First-principles data

According to r2SCAN, orthorhombic Pd2GaNb [F222, No. 22] (remark: doubtful: the cell and its end members may not have kept one structure) has an energy of mixing from NbPd3 and NbGa3 in the I4/mmm structure of 36.37 meV/atom.